Computed values

* Sc2TiRu3Si3 (Amm2), (010) surface, 17.4 Å film: rev-vdW-DF2 (remark: doubtful: it includes the strain energy of another functional's geometry) surface energy 2.41 J/m2
* rhombohedral Al1 Ca1 Cu1 Zn1 (R3m, #160), (11-20)-oriented surface, film 4.2 angstroms in thickness: HSE06 hybrid DFT (remark: doubtful: it includes the strain energy of another functional's geometry) surface energy 0.99 J/m2
* trigonal Co1 Fe2 (P-3m1, #164), (11-20)-oriented surface, film 7.9 angstroms in thickness: MEAM (force field) surface energy 2.40 J/m2
* hexagonal B1 Ca1 Si1 (P-6m2, #187), (11-20)-oriented surface, film 8.8 angstroms in thickness: DFT-LDA surface energy 1.72 J/m2
* tetragonal Al3 Co2 Mn1 (P4/mmm, #123), (110)-oriented surface, film 8.0 angstroms in thickness: DFT (PBEsol) surface energy 2.32 J/m2
* tetragonal As2 Cu1 Y1 (I4/mmm, #139), (100)-oriented surface, film 9.6 angstroms in thickness: HSE06 hybrid DFT (remark: doubtful: it includes the strain energy of another functional's geometry) surface energy 1.29 J/m2
* orthorhombic Sc1 Zn2 Zr1 (Cmcm, #63), (010)-oriented surface, film 4.7 angstroms in thickness: BEEF-vdW (remark: doubtful: it includes the strain energy of another functional's geometry) surface energy 1.38 J/m2
* monoclinic Ag4 Sb1 Se4 (C2/m, #12), (110)-oriented surface, film 7.4 angstroms in thickness: DFT-LDA (remark: doubtful: it includes the strain energy of another functional's geometry) surface energy 0.42 J/m2
* TaNb2C3 (P4/nmm), (100) surface, 4.7 Å film: r2SCAN+SOC surface energy 3.45 J/m2
* tetragonal Cd4 Mg1 Se5 (I-4, #82), (100)-oriented surface, film 9.6 angstroms in thickness: DFT (PBEsol) surface energy 0.65 J/m2
* trigonal Bi2 K3 Na3 (P3m1, #156), (11-20)-oriented surface, film 8.4 angstroms in thickness: DFT (PBEsol) surface energy 0.30 J/m2
* CsRb4Br5 (I4/mmm), (110) surface, 6.9 Å film: mBEEF (remark: doubtful: it includes the strain energy of another functional's geometry) surface energy 0.12 J/m2